Q: What does r²SCAN give for Rh6Zn2B [Fm-3m]?
A: The perceptual lightness L* is 86, the a* is 1, the CIELAB b* is 9 and the chroma (C*ab) is 9.

Task: estimate the HSE result for Na2Ni2ZrS4 [P-1].
Answer: max. abs. magnetic moment per Ni atom (within atomic spheres) 0.92 Bohr magnetons

Q: What does r2SCAN shifted to the HSE06 gap give for BaAsF5 [Pbcm]?
A: The direct absorption onset at α = 1 μm⁻¹ is 6.92 eV, the calculated E_onset − Eg is 0.18 eV, the direct absorption onset at α = 10 μm⁻¹ is 7.05 eV, the direct absorption coefficient at 589 nm is 0.00 per μm and the maximum theoretical PV efficiency for a 0.5-micrometer-thick absorber (direct absorption only) is 0.0 %.

Task: estimate the HSE result for K2LaBiTe4 [P2/m].
Answer: calculated band gap 2.11 eV

Task: estimate the r2SCAN+rVV10 result for La4PSeS2 [P2/m].
Answer: La–S nearest-neighbor distance 2.93 Å, La–P nearest-neighbor distance 2.95 Å and La–Se nearest-neighbor distance 3.04 Å

Task: estimate the r²SCAN result for Hf2CAs [P63/mmc].
Answer: Hf–C nearest-neighbor distance 2.34 Å and Hf–As nearest-neighbor distance 2.71 Å

Task: estimate the HSE result for HfRuIr6 [P4/mmm].
Answer: calculated band gap 0.00 eV

Task: estimate the r2SCAN+U result for Ag2Mn3O8 [C2/m].
Answer: mean atomic volume 11.3 Å³ per atom

Q: What does r2SCAN+SOC give for ordered Mg0.75Cd0.125Zn0.125O [P4/mmm]?
A: The energy separation of the spin-split valence bands is 0.00 meV, the VB spin-splitting coefficient α is 0.00 eV Å, the CB spin splitting is 0.00 meV and the spin-splitting coefficient αCB is 0.00 eV Å.

Q: What does r2SCAN+rVV10 give for C19H16AuClN2 [Cc]?
A: The Bader volume averaged over N sites is 11.3 Å^3, the Bader volume averaged over H sites is 6.4 Å^3, the Bader volume averaged over Au sites is 30.9 Å^3, the Bader volume averaged over C sites is 10.5 Å^3 and the Bader volume averaged over Cl sites is 33.7 Å^3.

Q: What does r²SCAN give for BaPt2Sb2 [P21/m]?
A: The spectral width of the hyperbolic regime is 0.00 eV and the average interband contribution to Im(ε) in the 800–2500 nm range is 26.

Q: What does r2SCAN+rVV10 give for Sr3YTe4 [Cmmm]?
A: The mean atomic volume is 34.4 Å³ per atom.